First-principles data

HSE06 predicts that a neutral Cr vacancy defect in tetragonal Cr₄Mo [No. 87] (periodic cell with 25 atoms) (remark: doubtful: the average over energy may be far from the value at the Fermi level itself, and can even change the other way) has a density of states within about 0.4 eV of the Fermi energy of 0.521 states/eV per atom.
PET-OMat-S (machine-learned potential) predicts that the (010) surface of orthorhombic Cl₄Cu₂KTl [No. 23] (14.7 Å thick) has an E_surf of 0.1 J/m².
PBEsol gives Bi incorporated on the Te sublattice in orthorhombic AgGaSTe [No. 24] (1-in-8 replacement) a substitution energy of 1.3 eV.
r2SCAN gives tetragonal AlAsB₄N₄ [No. 119] an a of 2.828 angstrom and a lattice parameter c of 20.33 angstrom.
LDA predicts that a neutral Mo vacancy defect (next to 6 Te) in hexagonal ordered W₀.₂₅Mo₀.₇₅STe [No. 187] (48-atom supercell, elemental reference states) (remark: doubtful: it includes the strain energy of another functional's geometry) has a formation energy of 2.7 eV.
LDA gives Sn incorporated on the Si sublattice (site 3 of 5) in trigonal C₅Ge₂Si₅ [No. 156] (1-in-20 replacement) a density of states within about 0.4 eV of the Fermi energy of 0.116 states/eV per atom.
r2SCAN gives a neutral Li interstitial in FrCu3S2 [P-3m1] (36-atom cell, from the pure elements) a formation energy of 0.5 eV.
HSE12s predicts that trigonal Co₂FeMnNi₈ [No. 162] has a volume per atom of 13 Å^3/atom.